First-principles data

- NaCl-type strontium monosulfide, +2.4% uniaxial strain along [111]: PET-MAD-S 1.6+D3(BJ) (machine-learned potential) Tr(κ<sub>L</sub>)/3 at 300 K 12.61 W/mK, in-plane (⊥ c) lattice thermal conductivity at 300 K 12.62 W/mK, lattice thermal conductivity in the c direction at 300 K 12.61 W/mK, mean phonon thermal conductivity κ<sub>ph</sub> at 300 K, excluding phonon-isotope scattering 12.71 W/mK
- cubic boron monoarsenide (F-43m, #216): DFT (PBEsol) Tr(κ<sub>L</sub>)/3 at 300 K 1202 W/mK, mean phonon thermal conductivity κ<sub>ph</sub> at 300 K, excluding phonon-isotope scattering 1379 W/mK [lab value: thermal conductivity 1000 W/(m K) (zincblende, single crystal, grown by CVT with NH4I)]
- antifluorite Li2Se (Fm-3m), -1% biaxial strain in the (111) plane: PET-OMat-S (machine-learned potential) Tr(κ<sub>L</sub>)/3 at 300 K 9.673 W/mK, in-plane (⊥ c) lattice thermal conductivity at 300 K 9.871 W/mK, lattice thermal conductivity in the c direction at 300 K 9.279 W/mK, mean phonon thermal conductivity κ<sub>ph</sub> at 300 K, excluding phonon-isotope scattering 10.43 W/mK
- CaZn2As2 (P-3m1), at 2 GPa: PET-OMAD-S+D3(BJ) (machine-learned potential) Tr(κ<sub>L</sub>)/3 at 300 K 6.174 W/mK, in-plane (⊥ c) lattice thermal conductivity at 300 K 6.873 W/mK, lattice thermal conductivity in the c direction at 300 K 4.776 W/mK, mean phonon thermal conductivity κ<sub>ph</sub> at 300 K, excluding phonon-isotope scattering 6.250 W/mK
- lanthanum yttriate (P3m1, #156), at 1.5 GPa: PET-MAD-S 1.6 (machine-learned potential) Tr(κ<sub>L</sub>)/3 at 300 K 3.713 W/mK, in-plane (⊥ c) lattice thermal conductivity at 300 K 3.826 W/mK, lattice thermal conductivity in the c direction at 300 K 3.487 W/mK, mean phonon thermal conductivity κ<sub>ph</sub> at 300 K, excluding phonon-isotope scattering 3.714 W/mK
- cadmium diarsenide (I4<sub>1</sub>22, #98): PET-OMat-S (machine-learned potential) Tr(κ<sub>L</sub>)/3 at 300 K 2.036 W/mK, in-plane (⊥ c) lattice thermal conductivity at 300 K 1.503 W/mK, lattice thermal conductivity in the c direction at 300 K 3.103 W/mK, mean phonon thermal conductivity κ<sub>ph</sub> at 300 K, excluding phonon-isotope scattering 2.046 W/mK
- Nowotny–Juza lithium zinc nitride, +1.5% biaxial strain in the (111) plane: PET-OMAD-S+D3(BJ) (machine-learned potential) Tr(κ<sub>L</sub>)/3 at 300 K 15.62 W/mK, in-plane (⊥ c) lattice thermal conductivity at 300 K 15.54 W/mK, lattice thermal conductivity in the c direction at 300 K 15.76 W/mK, mean phonon thermal conductivity κ<sub>ph</sub> at 300 K, excluding phonon-isotope scattering 18.22 W/mK
- ZB gallium monoarsenide: PET-OMat-S+D3(BJ) (machine-learned potential) Tr(κ<sub>L</sub>)/3 at 300 K 34.57 W/mK, mean phonon thermal conductivity κ<sub>ph</sub> at 300 K, excluding phonon-isotope scattering 35.28 W/mK [lab value: thermal conductivity 0.46 W/(cm K) (300 K)]